## YZr2N3 in P-3m1, spin-orbit: if heavy
r²SCAN results
ω_log: 32.2 meV
r2SCAN London penetration depth λ_L in the clean limit, including any SOC correction: 41 nm
intrinsic coherence length ξ_0 (r²SCAN, SOC-corrected where applicable): 113 nm
r2SCAN Fermi-surface spread of the superconducting gap Δ_k, including any spin-orbit correction: 46 %
λ⟨ω²⟩ (r2SCAN, with any SOC correction): 1007 meV²

## Sb2Te2S in R-3m
r2SCAN+D4 results
calculated bandgap: 0.34 eV